- Al4Ga2Te3Se3, two-dimensional crystal: PBEsol+D3(BJ) (remark: doubtful: the cell and its end members may not have kept one structure) mixing energy relative to isostructural Al2TeSe and Ga2TeSe sheets -7.437 meV atom⁻¹